crystal, symmetry, system, method, remark, result
ordered Ge0.25Si0.75O2, C2, "neutral O vacancy defect (site 1 of 4), supercell size: 24 atoms", DFT-r2SCAN, -, calculated largest spacing between adjacent energy levels near the Fermi level 5.225 eV; calculated energy gap between occupied and unoccupied states 5.225 eV
GeSi3Ti3W, Pm, "neutral Ge-on-W antisite defect, supercell size: 32 atoms", DFT-r2SCAN, -, density of states N(E) averaged over approximately E_F ± 0.4 eV 0.517 states/eV per atom
GeO6Si2, C222, -, DFT-r2SCAN, -, calculated band gap 5.16 eV
AsNb2P3Ta2, C2, -, optB86b-vdW, doubtful: it includes the strain energy of another functional's geometry, ΔE_f -0.89 eV atom⁻¹
CNTiZr, R3m, "Hf substituting for Zr, sublattice concentration 1/7", MACE-MPA-0 (machine-learned potential), -, substitution energy E_sub -0.34 eV
Al3Cu2, P-3m1, "neutral O at an interstitial site, 30-atom supercell, Cu-rich conditions", MACE-MPA-0 (machine-learned potential), -, formation enthalpy -2.77 eV
Co2Si-type GeNi2, -, "(010)-oriented surface, 5.7 Å thick", DFT-PBEsol, -, average distance from each atom to its closest neighbor 2.357 Å; vertical distance between the film's topmost and bottommost nuclei 4.097 Å; smallest interatomic separation 2.329 Å
CoNiPd2, Pmm2, -, DFT-PBEsol, -, wavenumber of the lowest-lying optical phonon at the Brillouin zone centre (negative if imaginary) 122.2 cm-1